Computed values

Calculations on Nb(Hf)–N(O) in monoclinic HfO2 (charge -1, spin 1/2, on the O site with 4 Hf at a mean 2.20 Å, about C1 symmetry, nucleus: Hf with 7 O at 2.05 to 2.25 Å, 3.44 Å from the atom with the most spin) with r2SCAN on HSE06 geometries yield a site spin magnetisation (Voronoi-cell integration) of 0.006 electrons.
With HISS, we obtain for Sb on Zr's site in monoclinic ZrO2 [P21/c] (net spin 1 μB at charge 0 and 0 μB at charge -1) (remark: one charge is never the lowest (negative U); the host also self-traps holes; such barriers missed their lab check, and real ones can be far lower) a hole capture barrier Eb (classical, CCD, initial charge state q = -1) of 1.24 eV and a Marcus barrier for hole capture in charge state -1 of 0.81 eV.
Calculations on Zn(C) in C [Fd-3m] (charge q = 0, 2S = 2) with r2SCAN + T-matrix and Boltzmann transport (remark: this method missed its lab check; leaves out scattering by the defect's spin or reorientation; rough, as its spin state depends on the k-points) yield a κL at 300 K with 1 × 10¹⁷ defects/cm³ of 2290 W/mK, a phonon heat conductivity for 1 × 10¹⁸ defects per cubic centimetre at 300 K of 1990 W/mK, a κ_lat(300 K) at a defect concentration of 1×10¹⁹ cm⁻³ of 1120 W/mK and a κ_latt(300 K) at a defect concentration of 1×10²⁰ cm⁻³ of 313 W/mK.
Calculations on Zn(Al)–Y(Al) in α-Al2O3 [R-3c] (charge 0, spin 1/2, about C1 symmetry, nucleus: Zn with 5 O at 1.90 to 2.24 Å, part of the defect, 2.42 Å from the atom with the most spin) with PBEsol on HSE06 geometries yield a zinc-67 nuclear quadrupole coupling constant (NQCC) of 22.7 MHz and a site spin magnetisation (Voronoi-cell integration) of 0.043 electrons.
Calculations on an O atom (bonded to 1 Ga and 3 Zn; 2.98 Å from the defect) at an O vacancy holding two H (charge 0; as two H on metals; the missing O was bonded to 2 Ga and 1 Zn; nearest metals Zn at 1.7 Å, Ga at 2.3 Å, Ga at 2.3 Å, Zn at 3.4 Å and Ga at 3.4 Å) in amorphous Ga-Zn-O with Ga:Zn = 1:2 with r²SCAN (remark: not checked against measurements; a learned potential made the glass; with the core hole its sign may differ) yield an O 1s BE shift (initial state only) vs. mean O BE of the defect-free film of 0.29 eV and an O 1s binding energy shift in the initial-state approximation, relative to the same atom without the defect of -0.13 eV.
With PBEsol on HSE06 geometries, we obtain for Y(Zr) in HfZrO4 [Pc] (polar orthorhombic phase, Hf and Zr in alternate (001) planes, charge 0, spin 1/2, about C1 symmetry, nucleus: Y with 7 O at 2.15 to 2.38 Å, part of the defect, 2.38 Å from the atom with the most spin) (remark: a lower, rearranged state exists; the isotropic part lacks core polarization) an isotropic HFCC of ⁸⁹Y of 0.71 MHz and an anisotropic ⁸⁹Y hyperfine parameter b (A∥ = a + 2b) of -0.53 MHz.
With harmonic transition-state theory on r2SCAN+rVV10//rev-vdW-DF2, we obtain for the reaction AlH(CH3)2* → Al(CH3)2* + H* on Al-terminated RuAl(100) precovered with 2.5 Me-amd per nm² (1.61 nm² cell, Me-amd: N,N'-dimethylacetamidinate) (remark: the same calculation in rev-vdW-DF2 missed its lab check on clean surfaces' barriers) a log10 of the forward rate constant in s⁻¹ at 200 °C of 1.8, a log10 of the forward rate constant in s⁻¹ at 300 °C of 3.9, a log10 of the forward rate constant in s⁻¹ at 400 °C of 5.3, a log10 of the reverse rate constant in s⁻¹ at 300 °C, per site at unit coverages of 9.6 and a log10 γ (reaction probability per gas-phase collision with the surface, no blocking by the layer, 300 °C) of 0.0.
Calculations on the gas-phase abstraction Ir(acac)(cod) + CH3 → Ir(CH3C(O)CHC(CH2)O)(cod) + CH4 (acac: acetylacetonate, cod: 1,5-cyclooctadiene) with PBE0-D3(BJ)//ωB97X-D3(BJ) (remark: the same calculation in ωB97M-V missed its lab check on activation energies) yield an enthalpy of activation at 298 K (doublet pathway, from separated reactants) of 22.7 kJ mol⁻¹.
With HSE, we obtain for Li on Ga's site next to interstitial H in β-Ga2O3 [C2/m] (on the Ga site with 4 O neighbours at a mean 1.84 Å, net spin 1 μB at charge +2 and 2 μB at charge +1) (remark: the same atoms are lower as another defect) a (2+/+) thermodynamic transition level above the valence band edge of 0.63 eV and a (2+/+) thermodynamic transition level below the conduction band edge of 3.58 eV.
Calculations on AlEt3 adsorbed on hydroxylated bixbyite In2O3(111), with 3.4 bridging OH per nm² (undissociated, 0.56 molecules/nm²) with r2SCAN+rVV10 (remark: at best metastable, as a reacted form is lower in r2SCAN+rVV10) yield a sum of the net atomic Bader charges over the adsorbate of 0.06 e and an adsorption-induced vacuum level shift of 0.44 eV.
Calculations on the reaction SiCl4* → SiCl3* + Cl* on Si-terminated tetragonal MoSi2(112) precovered with 5.6 I per nm² (1.24 nm² cell) with rev-vdW-DF2 (remark: this method missed its lab check on clean surfaces' barriers; the barrier may be too high, as the path starts above the reactants' lowest state; the surface itself rearranges; the layer rearranges into a higher form than its reference, and a lower one may exist; the search may have missed a lower arrangement of the layer) yield a transition-state energy referenced to the vapour-phase reactant of 1.83 eV.
With r2SCAN+rVV10, we obtain for the reaction P(SiH3)3(g) → P(SiH3)2* + SiH3* (dissociative adsorption; P(SiH3)2 goes to the Ge adatom and SiH3 to the Ge rest atom) at an adatom and the nearest rest atom (bare Ge and bare Ge) on adatom-reconstructed clean Ge(111)-2×2 (lateral cell area of 1.66 nm²) (remark: not checked against measurements) a binding energy before reaction (negative if bound) of -0.68 eV and a ΔE_rxn from the separated reactants to the product of -1.50 eV.